We ran r2SCAN+rVV10 on an unsupported 2-cation-layer (001) slab cleaved from ferroelectric o-HfO2 (Pca21) (polar axis along c, clean surfaces, labeled by the as-cut polarization) (remark: not checked against measurements; the film left that phase as it relaxed, and what it became depends on the search) and found that its effective coordination number (ECN) in cation layer 1, counting from the positively polarised face is 4.8 and its effective coordination number (ECN) in cation layer 2, counting from the positively polarised face is 4.8.